DFT results

Compound	Symmetry	Case	measured	Method	Remark	Calculated band gap [eV]
LaRuSn	C2/m	-	-	DFT-PBEsol	-	0.00
Ta4Ga2C	-	(100) film, about 7 Å thick (on the ordered crystal's own axes), with Ti for the outermost Ta	-	rMS-RPBEl	-	0.00
Li3Ba3SbBi2	P-62m	-	-	DFT-HSE06	-	1.17
Mg2TaPt3	No. 123	(110) slab, film thickness 8.1 Å	-	r²SCAN+SOC	-	0.00
SrMnZrN3	-	(110) surface slab, ca. 9 Å thick, in the ordered crystal's own setting, outermost Sr sites occupied by Pb	-	HISS	-	1.34
TaTe3	No. 11	two-dimensional (2D) nanosheet, 1L nanosheet	-	TASK	-	0.00
La4BiAsPTe	No. 10	-	-	DFT-HSE06	-	0.00
Fr2HgF2Cl2	I4/mmm	(001) surface, 8.0 Å film	-	HISS	-	4.69
V2Se3SH2	No. 6	-	-	HSE06+D3(BJ)	-	1.38
Ti6C3SO	No. 5	-	-	BLYP	-	0.00
NaLi7O8	No. 44	-	-	DFT-HSE06	-	5.37
Hf6PtP2	No. 189	(10-10) slab, film thickness 6.3 Å	-	DFT-PBEsol	-	0.00
V2Pt	Fmmm	(001) surface, 17.6 Å film	-	DFT-PBEsol	-	0.00
Ti2CoNi	Amm2	-	-	DFT-HSE06	-	0.00
Cu6V2S4TeSe3	No. 8	-	-	DFT-HSE06	-	1.65
LaRhGa3	No. 107	(100) slab, film thickness 4.3 Å	-	DFT-HSE06	-	0.00
BaRuV2O8	No. 164	-	-	DFT-HSE06	-	0.00
CdSn3Se4	No. 166	(10-10) slab, film thickness 4.8 Å	-	WC	doubtful: the cells may differ in a second way, such as a distortion that only some of them made, so their differences needn't come from the stated change	0.51
NaLiTe	No. 62	(010) slab, film thickness 9.1 Å	-	DFT (LDA)	-	2.03
Zr2ZnN	R-3m	(11-20) surface, 4.9 Å film	-	DFT-HSE06	-	0.00
Au2SnBi	No. 59	(100) slab, film thickness 6.6 Å	-	DFT-r2SCAN	-	0.00
Ba5SrSO5	Cm	-	-	DFT-PBEsol	-	2.33
Ti3V	-	(110) surface slab, approximately 11 Å thick, with Hf on the outermost Ti sites	-	DFT-HSE06	-	0.00
SmFeO3	No. 62	(100) slab, film thickness 10.6 Å	bulk SmFeO3 (Pnma): optical gap = 2.06 eV	DFT-PBEsol	doubtful	0.00
Ba4AuAg2	No. 12	(110) slab, film thickness 13.8 Å	-	r²SCAN+SOC	-	0.00
Sn4HgSe5	No. 12	-	-	MS-B86bl	-	0.00
HfFeP	No. 62	(100) slab, film thickness 9.3 Å	-	DFT-HSE06	-	0.00
RbBeCl3	No. 36	(010) slab, film thickness 6.9 Å	-	DFT-PBEsol	-	5.36
In4S3Se3	No. 5	(100) slab, film thickness 4.9 Å	-	DFT-r2SCAN	-	1.06
MgTi2Co3	P4/mmm	-	-	PBEsol+DMFT	-	0.00
Bi2SiO5	Cmc21	-	-	DFT-HSE06	-	4.02
GaSBr	No. 31	two-dimensional (2D) nanosheet, 1L nanosheet	-	PBEsol+D3(BJ)	-	2.41